Computed values

Calculations on He interstitial migration in gallium(III) arsenide (space group No. 216) (zinc-blende, q = 0) with DFT (r2SCAN) yield a 3D migration barrier of 0.69 eV.

With HSE06 on a learned potential's paths, we obtain for Ba interstitial migration in Ba₂InAlO₅ (space group No. 194) (ion charge: 2, path: the easiest) a diffusion barrier of 0.57 eV.

Calculations on Fe interstitial migration in aluminum oxide (corundum, q = +3, unpaired electrons: 1) with RPA+ on HSE06's orbitals (remark: 1 of the search's elastic bands or relaxations gave no result, which could hide a lower path; If the spin changes on the way, to 3 unpaired electrons, the barrier in r2SCAN in the smaller cell could be as low as 3.35 eV; If the spin changes on the way, to 5 unpaired electrons, the barrier in r2SCAN could be as low as 2.87 eV; In HSE06 the form with 5 unpaired electrons is 0.38 eV lower, and its own barrier is 2.80 eV; this method missed its lab check) yield a diffusion barrier along [0 0 1] of 3.82 eV.

With DFT (r2SCAN), we obtain for C migration by the vacancy mechanism in AlN (wurtzite, on N's site, paired with a vacancy of N, charge 0) (remark: this method missed its lab check) a migration energy barrier Em within the (0 0 1) plane of 4.95 eV.

With RPA+ on HSE06's orbitals, we obtain for Mo interstitial migration in zinc(II) selenide (zinc-blende, q = +3, unpaired electrons: 3) (remark: this method missed its lab check) a 3D migration barrier of 1.58 eV.

With HSE06 on a learned potential's paths, we obtain for Li interstitial migration in Li₂SnSe₃ (space group No. 9) (ion charge: 1, path: the easiest) a diffusion barrier of 0.31 eV.

Calculations on Ge interstitial migration in antifluorite magnesium germanide (path: the easiest) with HSE06 on a learned potential's paths yield a diffusion barrier of 1.43 eV.

Calculations on Ag interstitial migration in tungsten disulphide (space group No. 194) (bulk 2H, q = +1) with hybrid DFT (HSE06) yield a 2D migration barrier in the (0 0 1) plane of 0.48 eV.

With CCSD(T) embedded in RPA+, we obtain for Ti interstitial migration in silicon (diamond-cubic, q = 0, unpaired electrons: 2) (remark: The program warned of gap_may_close; The program warned of embedding_orbital_count_uncertain and gap_may_close) a 3D migration barrier of 2.05 eV.

With hybrid DFT (HSE06), we obtain for Ge migration by the interstitial mechanism in ZnTe (zinc-blende, charge +2) (remark: this method missed its lab check) a 3D migration barrier of 1.39 eV.

Calculations on H interstitial migration in stannic oxide (rutile, q = +1) with RPA+ on r²SCAN's orbitals (remark: this method missed its lab check) yield a diffusion barrier along [0 0 1] of 0.84 eV.

Calculations on As interstitial migration in gallium(III) oxide (β-phase, q = +3) with DFT (r2SCAN) (remark: this method missed its lab check) yield a diffusion barrier along [0 1 0] of 0.72 eV.

With DFT (r2SCAN), we obtain for Li interstitial migration in yttria (bixbyite, q = +1) (remark: this method missed its lab check) a 3D migration barrier of 0.80 eV.

With CCSD(T) embedded in RPA+, we obtain for Br migration by the interstitial mechanism in Si3N4 (β-phase, charge +1) (remark: this method missed its lab check) a diffusion barrier along [0 0 1] of 0.37 eV.

With CCSD(T) embedded in RPA+, we obtain for Hf migration by the interstitial mechanism in BAs (zinc-blende, charge +2) (remark: r2SCAN's value in the smaller cell, where this and the later corrections are taken, differs from the larger cell's by 0.24 eV; The region's orbitals weren't clearly set apart from the rest in both structures, so the two regions may not be alike; The program warned of embedding_orbital_count_uncertain; this method missed its lab check) a 3D migration barrier of 2.48 eV.

Calculations on Li interstitial migration in LAO (rhombohedral, q = +1) with CCSD(T) embedded in RPA+ (remark: this method missed its lab check) yield a 3D migration barrier of 0.65 eV.

With DFT (r2SCAN), we obtain for Zr migration by the interstitial mechanism in GaP (zinc-blende, charge 0, unpaired electrons: 2) a 3D migration barrier of 1.48 eV.

With DFT (r2SCAN), we obtain for F interstitial migration in titania (rutile, q = -1) (remark: In r2SCAN a form with the displaced host atom further from the guest, or the host further rearranged, lies up to 0.2 eV below the lowest compact form; this method missed its lab check) a diffusion barrier along [0 0 1] of 0.26 eV.

With hybrid DFT (HSE06), we obtain for W interstitial migration in zirconium dioxide (space group No. 14) (monoclinic, q = +6) (remark: r2SCAN's barrier changed by -0.81 eV from the smaller supercell to the larger, so it may not be converged in the cell's size; The r2SCAN search in 96 sites also met a path whose top is at only about 2.0 eV) a migration energy barrier along the [1 0 1] direction of 2.23 eV.

Calculations on Ge interstitial migration in disilicon dinitride oxide (space group No. 36) (orthorhombic, q = +2) with DFT (r2SCAN) yield a migration energy barrier along the [0 0 1] direction of 0.69 eV.

Calculations on K interstitial migration in germania (α-quartz, q = +1) with RPA+ on r²SCAN's orbitals (remark: this method missed its lab check) yield a diffusion barrier along [0 0 1] of 0.25 eV.

With RPA+ on r²SCAN's orbitals, we obtain for Ni interstitial migration in boron nitride (zinc-blende, q = +2, unpaired electrons: 2) (remark: this method missed its lab check) a 3D migration barrier of 1.26 eV.

Calculations on migration of the Si_Hf–Vac_Hf pair in hafnia (monoclinic, q = -4) with RPA+ on r²SCAN's orbitals (remark: this method missed its lab check) yield a diffusion barrier along [1 -1 -1] of 4.84 eV.

With CCSD(T) embedded in RPA+, we obtain for Ge migration by the interstitial mechanism in SiC (3C, charge +4) (remark: this method missed its lab check) a 3D migration barrier of 4.10 eV.